Calculations on the thermal Co(Me-amd)2/O2/CH3OH ALD process for Co on Co(0001) (doses: 10 Pa for 2 s then 100 Pa for 10 s then 100 Pa for 10 s, with 5 s purges, Me-amd: N,N'-dimethylacetamidinate) with a mean-field microkinetic model on r²SCAN+rVV10//rev-vdW-DF2 (worse than guessing on published processes) (remark: this model missed its lab check; the model has no sink for the precursor's carbon, so any that stays limits growth; the precursor may be bound too weakly, as this method favours another spin; saturation is unsure, as dense layers rebuild the surface) yield an ALD window start temperature (temperature scan 50 to 400 °C) of 325 °C.
Calculations on thermal ALD of Mo on Mo(111) from Mo(CH2CHCH2)Cp(CO)2, then O3, then H2 (doses: 10 Pa for 2 s then 100 Pa for 10 s then 100 Pa for 10 s, with 5 s purges) with a mean-field microkinetic model on r²SCAN+rVV10//rev-vdW-DF2 (worse than guessing on published processes) (remark: this model missed its lab check; the precursor already loosens a ligand as it lands; the model has no sink for the precursor's carbon, so any that stays limits growth; saturation is unsure, as dense layers rebuild the surface) yield an ALD window start temperature (temperature scan 50 to 400 °C) of 350 °C.
With a mean-field microkinetic model on r²SCAN+rVV10//rev-vdW-DF2 (worse than guessing on published processes), we obtain for plasma-free ALD of W metal on W(110) by successive pulses of WF6, NH3 and H2 (doses: 10 Pa for 2 s then 100 Pa for 10 s then 100 Pa for 10 s, with 5 s purges) (remark: this model missed its lab check; saturation is unsure, as dense layers rebuild the surface) an ALD window start temperature (temperature scan 50 to 400 °C) of 275 °C and a T_max of the ALD window (temperature scan from 50 to 400 °C) of 400 °C.